Calculated properties

1. low-density non-crystalline InGaZnO₄ (mass density 4.75 g/cm³), In atom (neighbours O at 2.16, 2.19, 2.19 and 2.29 Å; H at 1.72 Å; nearest metal Ga at 2.93 Å; 1.72 Å from the defect) at an O vacancy holding one H (charge -1; as H on metal; the missing O was bonded to 3 In; nearest metals In at 1.6 Å, In at 1.9 Å, In at 2.1 Å, Zn at 3.0 Å and Zn at 3.3 Å): HSE06 on r2SCAN geometries (remark: such values missed their lab check, which had only other elements; a learned potential made the glass; it may ionize in a larger cell; metals trap two of the electrons, and in HSE06 such forms are almost never as stable as charge +1; the sign means little, as η is near 1) quadrupole coupling C_Q of ¹¹⁵In -436 MHz, field-gradient asymmetry η 0.95